Computed values

Crystal & Case & Theory & Remark & Apparent activation energy relative to the separated reactants [eV] & Activation barrier from the adsorbed state [eV] \\
\hline
methylated a-SiO$_{2}$ (SiOCH model) with 2.8 Si-CH$_{3}$ and 1.4 OH per nm² & reaction [C6H14Si]H* + RuO4 → [C6H14Si]ORuO2(OH)* at a full inhibitor layer of butyl(dimethylamino)dimethylsilane (bound by SiMe2(nBu)(NMe2) + H* → SiC6H15* + C2H7N; 0.7 per nm²), 1.45 nm² cell & HSE06-D3(BJ)//r2SCAN+rVV10 & not checked against measurements; its electronic state is in doubt; one patch of a glass that a learned potential made; the slab may have a lower form & 0.51 & 1.03 \\